r2SCAN gives tetragonal BaTiO₃ (P4mm, no. 99) a strong-absorption onset (α = 10 μm⁻¹) of 3.179 eV, a spectral reflectance at 589 nm of 18.98 %, a refractive index at 589 nm of 2.544, an imaginary refractive index (589 nm) of 0.000, a refractive index at 193 nm of 1.893 and an imaginary refractive index (193 nm) of 0.749. Experiment gives it a refractive index of 2.4 (perovskite). PBEsol gives monoclinic CaGe₂O₅ a strong-absorption onset (α = 10 μm⁻¹) of 4.362 eV, a spectral reflectance at 589 nm of 11.84 %, a refractive index at 589 nm of 2.049, an imaginary refractive index (589 nm) of 0.000, a refractive index at 193 nm of 2.331 and an imaginary refractive index (193 nm) of 0.576. rSCAN gives ordered TiCl₁.₅Br₁.₅ (Amm2, no. 38) ((010) in-plane biaxial strain of +3%) a strong-absorption onset (α = 10 μm⁻¹) of 1.273 eV, a spectral reflectance at 589 nm of 13.02 %, a refractive index at 589 nm of 2.072, an imaginary refractive index (589 nm) of 0.303, a refractive index at 193 nm of 1.472 and an imaginary refractive index (193 nm) of 0.994. r2SCAN gives double perovskite Sr₂AlTaO₆ (+2% uniaxial strain parallel to [110]) a strong-absorption onset (α = 10 μm⁻¹) of 4.841 eV, a spectral reflectance at 589 nm of 12.64 %, a refractive index at 589 nm of 2.103, an imaginary refractive index (589 nm) of 0.000 and a refractive index at 193 nm of 1.636. AK13 gives KNbO₃ (Pm3̄m, no. 221) (+1% uniaxial strain parallel to [001]) a strong-absorption onset (α = 10 μm⁻¹) of 2.718 eV, a spectral reflectance at 589 nm of 20.36 %, a refractive index at 589 nm of 2.645, an imaginary refractive index (589 nm) of 0.000, a refractive index at 193 nm of 1.579 and an imaginary refractive index (193 nm) of 0.737. In the lab, unstrained KNbO3 (Amm2) shows a refractive index of 2.3. mTASK gives MgZnGa₂Al₂O₈ (Imm2, no. 44) ((001) in-plane biaxial strain of -0.5%) a strong-absorption onset (α = 10 μm⁻¹) of 6.660 eV, a spectral reflectance at 589 nm of 6.252 %, a refractive index at 589 nm of 1.667, an imaginary refractive index (589 nm) of 0.000, a refractive index at 193 nm of 1.876 and an imaginary refractive index (193 nm) of 0.124. HSE06 predicts that AlBiO₃ (C2/m, no. 12) has a strong-absorption onset (α = 10 μm⁻¹) of 4.243 eV, a spectral reflectance at 589 nm of 14.78 %, a refractive index at 589 nm of 2.249, an imaginary refractive index (589 nm) of 0.000, a refractive index at 193 nm of 2.605 and an imaginary refractive index (193 nm) of 1.371. EV93 predicts that La₂MoO₆ (I4̄2m, no. 121) (at a pressure of 12 GPa) has a strong-absorption onset (α = 10 μm⁻¹) of 4.256 eV, a spectral reflectance at 589 nm of 14.70 %, a refractive index at 589 nm of 2.244, an imaginary refractive index (589 nm) of 0.000, a refractive index at 193 nm of 2.361 and an imaginary refractive index (193 nm) of 1.213. r2SCAN predicts that ZnSb₂O₆ (C2, no. 5) (in the ZnV₂O₆ lattice) (remark: doubtful: the cells may differ in a second way, such as a distortion that only some of them made, so their differences needn't come from the stated change) has a strong-absorption onset (α = 10 μm⁻¹) of 2.473 eV, a spectral reflectance at 589 nm of 17.53 %, a refractive index at 589 nm of 2.404, an imaginary refractive index (589 nm) of 0.272, a refractive index at 193 nm of 1.963 and an imaginary refractive index (193 nm) of 0.602. r2SCAN predicts that Tl₂SnH₅F (I4mm, no. 107) has a strong-absorption onset (α = 10 μm⁻¹) of 3.415 eV, a spectral reflectance at 589 nm of 17.70 %, a refractive index at 589 nm of 2.453, an imaginary refractive index (589 nm) of 0.010, a refractive index at 193 nm of 1.833 and an imaginary refractive index (193 nm) of 1.865. r2SCAN predicts that AgBC₄N₄ (P4̄3m, no. 215) (+1.6% (001) biaxial strain, out-of-plane dimension fixed) has a strong-absorption onset (α = 10 μm⁻¹) of 4.634 eV, a spectral reflectance at 589 nm of 6.197 %, a refractive index at 589 nm of 1.663, an imaginary refractive index (589 nm) of 0.000, a refractive index at 193 nm of 1.655 and an imaginary refractive index (193 nm) of 0.006. r2SCAN predicts that BaAgPO4 (I-4) has a strong-absorption onset (α = 10 μm⁻¹) of 5.912 eV, a spectral reflectance at 589 nm of 6.663 %, a refractive index at 589 nm of 1.696, an imaginary refractive index (589 nm) of 0.000, a refractive index at 193 nm of 2.128 and an imaginary refractive index (193 nm) of 0.408. PBEsol+D3(BJ) gives SiSe2 (Ibam) a strong-absorption onset (α = 10 μm⁻¹) of 3.231 eV, a spectral reflectance at 589 nm of 19.25 %, a refractive index at 589 nm of 2.563, an imaginary refractive index (589 nm) of 0.001, a refractive index at 193 nm of 2.303 and an imaginary refractive index (193 nm) of 1.879. PBEsol gives CdGeP₂ chalcopyrite ((110) in-plane biaxial strain of +1.6%) a strong-absorption onset (α = 10 μm⁻¹) of 1.650 eV, a spectral reflectance at 589 nm of 43.55 %, a refractive index at 589 nm of 4.092, an imaginary refractive index (589 nm) of 1.752, a refractive index at 193 nm of 1.284 and an imaginary refractive index (193 nm) of 2.511. In experiments on unstrained CdGeP2 (chalcopyrite, I-42d), the refractive index is 3.15 (at 10600 nm). r2SCAN+D3(BJ) predicts that SeO₂ (Pmc2₁, no. 26) has a strong-absorption onset (α = 10 μm⁻¹) of 4.460 eV, a spectral reflectance at 589 nm of 13.64 %, a refractive index at 589 nm of 2.171, an imaginary refractive index (589 nm) of 0.000, a refractive index at 193 nm of 2.264 and an imaginary refractive index (193 nm) of 1.368. Experiment gives SeO2 (P42/mbc) a refractive index of 1.76 (at 589 nm). Hartree-Fock gives LuAlO₃ (R3m, no. 160) (in the BiAlO₃ lattice) a strong-absorption onset (α = 10 μm⁻¹) of 14.55 eV, a spectral reflectance at 589 nm of 5.415 %, a refractive index at 589 nm of 1.607, an imaginary refractive index (589 nm) of 0.000, a refractive index at 193 nm of 1.656 and an imaginary refractive index (193 nm) of 0.000. As measured, unstrained LuAlO3 (Pnma) has a refractive index of 1.94 (single crystal, at 365 nm, Ce-activated). r2SCAN predicts that CsRbK2Sr4Bi4 (I4mm) (-0.8% biaxial strain in the (001) plane) has a strong-absorption onset (α = 10 μm⁻¹) of 2.066 eV, a spectral reflectance at 589 nm of 29.32 %, a refractive index at 589 nm of 3.277, an imaginary refractive index (589 nm) of 0.505, a refractive index at 193 nm of 1.047 and an imaginary refractive index (193 nm) of 1.167. r2SCAN predicts that Ag₃AlGa₂S₆ (P31m, no. 157) (P31m ordering, 67% unlike pairs) has a strong-absorption onset (α = 10 μm⁻¹) of 2.462 eV, a spectral reflectance at 589 nm of 29.00 %, a refractive index at 589 nm of 3.313, an imaginary refractive index (589 nm) of 0.246, a refractive index at 193 nm of 2.439 and an imaginary refractive index (193 nm) of 1.756. rev-vdW-DF2 gives BiAsSb₂S₃Te₃ (Pm, no. 6) (remark: doubtful) a strong-absorption onset (α = 10 μm⁻¹) of 0.956 eV. r2SCAN+D3(BJ) predicts that Lu₂S₃ (R3̄m, no. 166) has a strong-absorption onset (α = 10 μm⁻¹) of 3.307 eV, a spectral reflectance at 589 nm of 19.91 %, a refractive index at 589 nm of 2.611, an imaginary refractive index (589 nm) of 0.000, a refractive index at 193 nm of 2.190 and an imaginary refractive index (193 nm) of 1.512. PBEsol gives ordered Cd₀.₇₅Hg₀.₂₅S (Amm2, no. 38) ((010) in-plane biaxial strain of +0.75%) a strong-absorption onset (α = 10 μm⁻¹) of 2.263 eV, a spectral reflectance at 589 nm of 22.68 %, a refractive index at 589 nm of 2.759, an imaginary refractive index (589 nm) of 0.379, a refractive index at 193 nm of 2.359 and an imaginary refractive index (193 nm) of 1.579. B1WC gives Rb₂Na₂Li₂SbP (Pm, no. 6) a strong-absorption onset (α = 10 μm⁻¹) of 2.383 eV, a spectral reflectance at 589 nm of 26.01 %, a refractive index at 589 nm of 3.059, an imaginary refractive index (589 nm) of 0.250, a refractive index at 193 nm of 0.910 and an imaginary refractive index (193 nm) of 1.187. PBEsol predicts that Rb₂TlPO₄ (Imm2, no. 44) (in the K₂TlPO₄ lattice) has a strong-absorption onset (α = 10 μm⁻¹) of 4.181 eV, a spectral reflectance at 589 nm of 10.74 %, a refractive index at 589 nm of 1.975, an imaginary refractive index (589 nm) of 0.000, a refractive index at 193 nm of 1.860 and an imaginary refractive index (193 nm) of 1.065. HSE06 predicts that CaGeS₂ (Fd3̄m, no. 227) has a strong-absorption onset (α = 10 μm⁻¹) of 3.200 eV, a spectral reflectance at 589 nm of 26.64 %, a refractive index at 589 nm of 3.133, an imaginary refractive index (589 nm) of 0.000, a refractive index at 193 nm of 1.806 and an imaginary refractive index (193 nm) of 2.935.